Task: estimate the DFT (PBEsol) result for ZnBeGe₂As₄ (space group #82) ([110] axis strained uniaxially by -0.5%).
Answer: E_strained − E_unstrained 0.198 meV/atom and uniaxial normal stress (compression negative) -0.607 GPa

Q: What does DFT (r2SCAN) give for AlPtTiLi (space group #216) (cell parameters taken from LiTiPtIn)?
A: The average distance from each atom to its closest neighbor is 2.741 Å and the avg. NN distance at the Al site (8 neighbors) is 2.741 Å.

Task: estimate the SevenNet-l3i5 (machine-learned potential) result for hexagonal Pd₂Ge ((0001) plane strained biaxially by +3%, remaining dimensions unchanged).
Answer: minimum optical phonon frequency ω_min at the Γ point (imaginary modes negative) 18.68 1/cm

Q: What does hybrid DFT (HSE06) give for V₂Zr₂C₃Si (space group #44) (cell parameters taken from Zr₂Ta₂C₃Si)?
A: The computed energy gap is 0.00 eV.

Q: What does PET-OMAD-S (machine-learned potential) give for In₃AlBa (space group #107)?
A: The minimum optical phonon frequency ω_min at the Γ point (imaginary modes negative) is 29.73 1/cm.

Q: What does PET-MAD-S 1.6 (machine-learned potential) give for ZnMg₃Li₄As₄ (space group #215)?
A: The enthalpy of formation is -0.84 eV/atom.

Task: estimate the DFT-LDA result for SnSi2O6 (space group C2).
Answer: computed energy gap 3.32 eV

Task: estimate the PET-OMat-S (machine-learned potential) result for In₂Sc₃BiN₆ (space group #156).
Answer: minimum optical phonon frequency ω_min at the Γ point (imaginary modes negative) 41.92 1/cm